DFT results

According to r2SCAN+rVV10, the band of the O-H stretch of OH bonded to Si (one mode per cell) at the reacting site after the step (O)2Hf(NEtMe)2* + H2O → (O)2Hf(NEtMe)(OH)* + HNEtMe (earlier: Hf(NEtMe)4 binds at O-H and loses NEtMe as HNEtMe, then the grafted group loses NEtMe as HNEtMe to another O-H) on amorphous SiO2 surface with 4.1 OH groups per nm² (cell covering 1.5 square nanometres) (remark: one small patch, and a learned potential made the glass; the product may have lower forms) has a mean length of the stretching bonds of 0.962 Å and a Cartesian force constant between the bond's two atoms (along the bond) of 49.2 eV/Å². At the rev-vdW-DF2 level, the band of the antisymmetric C-H stretch of CH3 bonded to Sn (6 modes per cell) at the reacting site before the step O-SnMe3* + H2O → O-SnMe2(OH)* + CH4 (earlier: SnMe4 binds at O-H and loses Me as CH4) on amorphous InGaZnO4 surface with 6.9 OH groups per nm² (cell covering 1.2 square nanometres) (remark: one small patch, and a learned potential made the glass) shows a mean length of the stretching bonds of 1.099 Å. At the DFT (PBEsol) level, the band of the antisymmetric Si-H stretch of SiH3 bonded to Ge (one mode per cell) at the reacting site after the step Si2H6(g) → SiH3* + SiH3* (at two bonded surface atoms (bare Si and bare Ge)) on otherwise hydrogen-terminated Si(110) surface (cell covering 1.3 square nanometres) (remark: the product may have lower forms) shows a mean length of the stretching bonds of 1.501 Å. According to r2SCAN+rVV10, the band of the Al-O stretch of O bonded to Al and Hf (one mode per cell) at the reacting site after the step HfCl3* → HfCl2* + Cl* (earlier: HfCl4 dissociates at its bond to Cl) on pristine α-Al2O3(0001) (cell covering 1.4 square nanometres) (remark: other bonds also changed, which the equation doesn't show; the product may have lower forms) has a mean length of the stretching bonds of 1.750 Å and a Cartesian force constant between the bond's two atoms (along the bond) of 16.3 eV/Å².